DFT results

With rSCAN, we obtain for D023 HfAl3 (I4/mmm) a mean density of states in a window of roughly ±0.4 eV centred on EF of 0.258 states/eV per atom.